DFT results

crystal & space group & functional & Poisson's ratio (Voigt–Reuss–Hill average) & polycrystalline longitudinal sound velocity [km/s] & speed of sound (shear waves, polycrystal) [km/s] & θ$_{D}$^el [K] \\
\hline
AuSnSb & F$\bar{4}$3m, No. 216 & r2SCAN meta-GGA & 0.453 & 3.008 & 0.878 & 100.6 \\